| crystal | symmetry | theory | result |
|---|---|---|---|
| rhombohedral Zr₂SbSe₂ | #166 | r²SCAN+rVV10 | mean atoms-in-molecules (AIM) basin volume for Zr 14.8 Å3; mean atoms-in-molecules (AIM) basin volume for Sb 32.0 Å3; mean atoms-in-molecules (AIM) basin volume for Se 32.9 Å3 |
| tetragonal Pd₃MgSc₄ | #123 | r²SCAN | mean atoms-in-molecules (AIM) basin volume for Sc 12.0 Å3; mean atoms-in-molecules (AIM) basin volume for Mg 9.2 Å3; mean atoms-in-molecules (AIM) basin volume for Pd 31.0 Å3 |
| triclinic CrCu₂Ba₂F₁₂ | #2 | r²SCAN+U | mean atoms-in-molecules (AIM) basin volume for Ba 23.5 Å3; mean atoms-in-molecules (AIM) basin volume for Cu 8.6 Å3; mean atoms-in-molecules (AIM) basin volume for Cr 6.4 Å3; mean atoms-in-molecules (AIM) basin volume for F 13.0 Å3 |
| trigonal Pu₂KI₆ | #162 | r²SCAN+U | mean atoms-in-molecules (AIM) basin volume for K 24.4 Å3; mean atoms-in-molecules (AIM) basin volume for Pu 24.6 Å3; mean atoms-in-molecules (AIM) basin volume for I 57.6 Å3 |
| monoclinic Cd₂K₂O₃ | #14 | r²SCAN | mean atoms-in-molecules (AIM) basin volume for K 20.0 Å3; mean atoms-in-molecules (AIM) basin volume for Cd 18.5 Å3; mean atoms-in-molecules (AIM) basin volume for O 16.8 Å3 |
| cubic PtYSr₂O₆ | #225 | r²SCAN | mean atoms-in-molecules (AIM) basin volume for Sr 17.5 Å3; mean atoms-in-molecules (AIM) basin volume for Y 11.3 Å3; mean atoms-in-molecules (AIM) basin volume for Pt 11.1 Å3; mean atoms-in-molecules (AIM) basin volume for O 13.7 Å3 |
| hexagonal Ga₃Cu₂Ba | #191 | r²SCAN | mean atoms-in-molecules (AIM) basin volume for Ba 24.5 Å3; mean atoms-in-molecules (AIM) basin volume for Cu 15.6 Å3; mean atoms-in-molecules (AIM) basin volume for Ga 19.1 Å3 |
| cubic PtLaBa₂O₆ | #225 | r²SCAN | mean atoms-in-molecules (AIM) basin volume for Ba 24.0 Å3; mean atoms-in-molecules (AIM) basin volume for La 16.9 Å3; mean atoms-in-molecules (AIM) basin volume for Pt 11.4 Å3; mean atoms-in-molecules (AIM) basin volume for O 13.7 Å3 |
| trigonal Ti₁₀Ge₆C | #162 | r²SCAN | mean atoms-in-molecules (AIM) basin volume for Ti 11.0 Å3; mean atoms-in-molecules (AIM) basin volume for Ge 22.1 Å3; mean atoms-in-molecules (AIM) basin volume for C 13.7 Å3 |
| RaAlH5 | Pna21 | r²SCAN | mean atoms-in-molecules (AIM) basin volume for Ra 29.3 Å3; mean atoms-in-molecules (AIM) basin volume for Al 4.6 Å3; mean atoms-in-molecules (AIM) basin volume for H 10.8 Å3 |
| Cs2S5 | P212121 | r²SCAN+rVV10 | mean atoms-in-molecules (AIM) basin volume for Cs 36.0 Å3; mean atoms-in-molecules (AIM) basin volume for S 29.2 Å3 |
| trigonal HfGd₂N₃ | #164 | r²SCAN | mean atoms-in-molecules (AIM) basin volume for Gd 14.9 Å3; mean atoms-in-molecules (AIM) basin volume for Hf 11.4 Å3; mean atoms-in-molecules (AIM) basin volume for N 14.0 Å3 |
| La5PTe5 | C2/m | r²SCAN+rVV10 | mean atoms-in-molecules (AIM) basin volume for La 23.9 Å3; mean atoms-in-molecules (AIM) basin volume for P 35.8 Å3; mean atoms-in-molecules (AIM) basin volume for Te 46.1 Å3 |
| tetragonal Sn₄Ir₃NiBa₂ | #115 | r²SCAN | mean atoms-in-molecules (AIM) basin volume for Ba 24.7 Å3; mean atoms-in-molecules (AIM) basin volume for Ni 17.2 Å3; mean atoms-in-molecules (AIM) basin volume for Ir 26.8 Å3; mean atoms-in-molecules (AIM) basin volume for Sn 21.2 Å3 |
| orthorhombic PdSr₃As₄ | #71 | r²SCAN+rVV10 | mean atoms-in-molecules (AIM) basin volume for Sr 20.3 Å3; mean atoms-in-molecules (AIM) basin volume for Pd 24.9 Å3; mean atoms-in-molecules (AIM) basin volume for As 32.3 Å3 |
| triclinic Ti₃Cr₇La₇Ba₃O₃₀ | #1 | r²SCAN+U | mean atoms-in-molecules (AIM) basin volume for Ba 20.0 Å3; mean atoms-in-molecules (AIM) basin volume for La 17.4 Å3; mean atoms-in-molecules (AIM) basin volume for Cr 7.4 Å3; mean atoms-in-molecules (AIM) basin volume for Ti 6.7 Å3; mean atoms-in-molecules (AIM) basin volume for O 11.6 Å3 |
| tetragonal Al₇AuCa₂ | #99 | r²SCAN | mean atoms-in-molecules (AIM) basin volume for Ca 14.6 Å3; mean atoms-in-molecules (AIM) basin volume for Au 37.5 Å3; mean atoms-in-molecules (AIM) basin volume for Al 19.7 Å3 |
| rhombohedral PrBa₂SbO₆ | #148 | r²SCAN | mean atoms-in-molecules (AIM) basin volume for Ba 23.7 Å3; mean atoms-in-molecules (AIM) basin volume for Pr 16.4 Å3; mean atoms-in-molecules (AIM) basin volume for Sb 8.9 Å3; mean atoms-in-molecules (AIM) basin volume for O 14.6 Å3 |
| orthorhombic HfCuRbTe₂S | #63 | r²SCAN+rVV10 | mean atoms-in-molecules (AIM) basin volume for Rb 26.5 Å3; mean atoms-in-molecules (AIM) basin volume for Cu 13.8 Å3; mean atoms-in-molecules (AIM) basin volume for Hf 14.1 Å3; mean atoms-in-molecules (AIM) basin volume for Te 39.9 Å3; mean atoms-in-molecules (AIM) basin volume for S 25.9 Å3 |
| tetragonal FeZnGeO₄ | #91 | r²SCAN+U | mean atoms-in-molecules (AIM) basin volume for Zn 8.7 Å3; mean atoms-in-molecules (AIM) basin volume for Fe 11.6 Å3; mean atoms-in-molecules (AIM) basin volume for Ge 6.1 Å3; mean atoms-in-molecules (AIM) basin volume for O 12.0 Å3 |
| Ta2CoAs | P21/m | r²SCAN | mean atoms-in-molecules (AIM) basin volume for Ta 14.5 Å3; mean atoms-in-molecules (AIM) basin volume for Co 13.9 Å3; mean atoms-in-molecules (AIM) basin volume for As 17.9 Å3 |
| trigonal CaTlAsI₆ | #149 | r²SCAN+rVV10 | mean atoms-in-molecules (AIM) basin volume for Tl 32.9 Å3; mean atoms-in-molecules (AIM) basin volume for Ca 14.5 Å3; mean atoms-in-molecules (AIM) basin volume for As 18.5 Å3; mean atoms-in-molecules (AIM) basin volume for I 50.3 Å3 |
| monoclinic V₃O₄F₂ | #7 | r²SCAN+U | mean atoms-in-molecules (AIM) basin volume for V 7.7 Å3; mean atoms-in-molecules (AIM) basin volume for O 12.3 Å3; mean atoms-in-molecules (AIM) basin volume for F 11.5 Å3 |
| triclinic C₁₈H₁₀CrO₅ | #2 | r²SCAN+rVV10 | mean atoms-in-molecules (AIM) basin volume for Cr 9.0 Å3; mean atoms-in-molecules (AIM) basin volume for H 6.1 Å3; mean atoms-in-molecules (AIM) basin volume for C 10.0 Å3; mean atoms-in-molecules (AIM) basin volume for O 18.1 Å3 |